TaCo$_3$H in P6$_3$/mmc, #194
functional: r2SCAN meta-GGA
remark: the magnetic order is undecided
maximum local magnetic moment: 0.94 Bohr magnetons
magnetic polarization J: 0.00 T
absolute value of the spin polarization at E$_F$: 0.0 %
ferromagnetic stabilization energy relative to the lowest competing magnetic order: -3 meV per magnetic atom

EuInBS$_3$ in P$\bar{6}$, #174
functional: r2SCAN+rVV10
maximum local magnetic moment: 6.80 Bohr magnetons
magnetic polarization J: 0.58 T
ferromagnetic stabilization energy relative to the lowest competing magnetic order: 6 meV per magnetic atom